Computed values

PBEsol ΔSCF on r2SCAN+rVV10 geometries run on pristine molybdenum (110) substrate, S atom (in CH3S; bonded to C, and to 3 Mo of the surface) of reacted MeSH (split into CH3S (on Mo) and H (on Mo)), coverage = 0.89/nm2 (remark: its lab check passed, but had no case like this; other products may be lower) finished: S 2p3/2 BE (vs. EF, one-point calibration to experiment) = 162.96 eV
HSE06 ΔSCF on r2SCAN+rVV10 geometries run on SiO2(101) (α-cristobalite, single SiOH: 4.9 nm⁻²), S atom (bonded to O and Si of the surface) of reacted atomic S (turned into HOS (with OH from the slab, on Si)), coverage = 0.61/nm2 (remark: its lab check passed, but had no case like this; other products may be lower) finished: S 2p3/2 XPS binding energy referred to the vacuum level of the surface before adsorption and calibrated to a single measured peak = 169.64 eV
r2SCAN ΔSCF on r2SCAN+rVV10 geometries run on HfO2(-111) (monoclinic, hydroxylated, 2.3 terminal OH nm⁻² + 2.3 bridging OH nm⁻²), S atom (in C2H5S; bonded to C, and to 2 Hf of the surface) of the adsorbed product of the step OH* + EtSH → SEt* + H2O, coverage = 0.76/nm2 (remark: its lab check passed, but had no case like this; the product may have lower forms) finished: S 2p3/2 XPS binding energy referred to the vacuum level of the surface before adsorption and calibrated to a single measured peak = 166.56 eV
r2SCAN ΔSCF on r2SCAN+rVV10 geometries run on pristine ruthenium (0001) substrate, S atom (bonded to 3 Ru of the surface) of reacted COS (split into CO (on Ru) and S (on Ru)), coverage = 0.99/nm2 (remark: its lab check passed, but had no case like this; other products may be lower) finished: S 2p3/2 BE (vs. EF, one-point calibration to experiment) = 161.49 eV